DFT results

r²SCAN gives Ba3MoN3 (space group Cmcm) a calculated density of 5.826 g/cc, a mean distance to the closest neighbouring atom of 2.257 angstrom, a length of lattice vector a of 9.247 angstrom, a b lattice parameter of 11.42 angstrom, a unit cell dimension c of 5.937 angstrom and an average Ba-site bond length (5 nearest neighbors) of 2.929 angstrom.
r²SCAN predicts that LiTi$_2$C (lithium titanium carbide) (space group R$\bar{3}$m) has a calculated density of 3.106 g/cc, a mean distance to the closest neighbouring atom of 2.341 angstrom, a length of lattice vector a of 3.060 angstrom, a unit cell dimension c of 22.68 angstrom and an average Li-site bond length (12 nearest neighbors) of 3.119 angstrom.
PBEsol predicts that TiLiAu intermetallic (space group I4mm) (remark: not the ground state) has a calculated density of 9.042 g/cc, a mean distance to the closest neighbouring atom of 2.696 angstrom, a length of lattice vector a of 3.297 angstrom, a unit cell dimension c of 8.508 angstrom and an average Li-site bond length (10 nearest neighbors) of 2.747 angstrom.
PBEsol predicts that Mg (space group I4/mmm) has a calculated density of 1.796 g/cc, a mean distance to the closest neighbouring atom of 3.085 angstrom, a length of lattice vector a of 3.663 angstrom, a unit cell dimension c of 3.350 angstrom and an average Mg-site bond length (8 nearest neighbors) of 3.085 angstrom. In the lab, Mg (phase not stated) shows a density of 1.74 g/cm³ (hexagonal).
PBEsol predicts that BaZrP2 (space group P4/nmm) has a calculated density of 4.360 g/cc, a mean distance to the closest neighbouring atom of 2.627 angstrom, a length of lattice vector a of 4.872 angstrom, a unit cell dimension c of 9.321 angstrom and an average Zr-site bond length (5 nearest neighbors) of 2.526 angstrom.
PBEsol predicts that Hf$_2$Rh$_3$ intermetallic (space group I4/mmm) has a calculated density of 13.64 g/cc, a mean distance to the closest neighbouring atom of 2.677 angstrom, a length of lattice vector a of 3.278 angstrom, a unit cell dimension c of 15.08 angstrom and an average Hf-site bond length (12 nearest neighbors) of 2.895 angstrom.
HSE06 gives SrTiIrAl intermetallic (space group F$\bar{4}$3m) a calculated density of 8.203 g/cc, a mean distance to the closest neighbouring atom of 2.857 angstrom, a length of lattice vector a of 6.598 angstrom and an average Sr-site bond length (8 nearest neighbors) of 2.857 angstrom.
r²SCAN predicts that Ga$_5$Al$_2$As$_4$P$_3$ (space group R3m) has a calculated density of 4.347 g/cc, a mean distance to the closest neighbouring atom of 2.398 angstrom, a length of lattice vector a of 3.945 angstrom, a unit cell dimension c of 67.62 angstrom and an average P-site bond length (4 nearest neighbors) of 2.390 angstrom.
PBEsol gives Rb$_2$CdGeO$_4$ (space group I$\bar{4}$) a calculated density of 4.914 g/cc, a mean distance to the closest neighbouring atom of 2.096 angstrom, a length of lattice vector a of 6.045 angstrom, a unit cell dimension c of 7.767 angstrom and an average Rb-site bond length (4 nearest neighbors) of 2.857 angstrom.
r²SCAN predicts that NbSi (space group Cmmm) has a calculated density of 6.408 g/cc, a mean distance to the closest neighbouring atom of 2.590 angstrom, a length of lattice vector a of 3.559 angstrom, a b lattice parameter of 4.681 angstrom, a unit cell dimension c of 3.765 angstrom and an average Nb-site bond length (12 nearest neighbors) of 2.845 angstrom.
r²SCAN gives NiPd3Au3Al (space group C2) a calculated density of 13.63 g/cc and a mean distance to the closest neighbouring atom of 2.671 angstrom.
r²SCAN gives C15b MgLaNi$_4$ (biaxially strained by +3% in the (001) plane) a calculated density of 7.283 g/cc, a mean distance to the closest neighbouring atom of 2.592 angstrom, a minimum distance from Mg to its nearest neighbors of 2.850 angstrom, a maximum first-shell Mg–neighbour separation r$_{max}$ of 3.091 angstrom and an out-of-plane strain ε$_⊥$ for the (001) orientation of -3.304 %.
r²SCAN predicts that Fe4Ga3Si (space group Im-3m) has a calculated density of 7.881 g/cc, a mean distance to the closest neighbouring atom of 2.507 angstrom, a length of lattice vector a of 5.790 angstrom and an average Ga-site bond length (8 nearest neighbors) of 2.507 angstrom.
r²SCAN gives InSn$_2$TaO$_6$ (indium tin tantalum oxide) (space group Fm$\bar{3}$m) a calculated density of 7.615 g/cc, a mean distance to the closest neighbouring atom of 2.173 angstrom, a length of lattice vector a of 8.187 angstrom and an average In-site bond length (6 nearest neighbors) of 2.119 angstrom.
r²SCAN predicts that Sr$_3$Zn$_6$Sn$_3$PbGe$_2$ (space group Fmm2) has a calculated density of 6.397 g/cc, a mean distance to the closest neighbouring atom of 2.784 angstrom, a length of lattice vector a of 6.490 angstrom, a b lattice parameter of 19.60 angstrom, a unit cell dimension c of 11.13 angstrom and an average Sn-site bond length (5 nearest neighbors) of 2.739 angstrom.
PBEsol gives CoIr$_2$In$_3$ intermetallic (space group P$\bar{3}$m1) a calculated density of 13.57 g/cc, a mean distance to the closest neighbouring atom of 2.727 angstrom, a length of lattice vector a of 4.492 angstrom, a unit cell dimension c of 5.518 angstrom and an average Ir-site bond length (14 nearest neighbors) of 2.939 angstrom.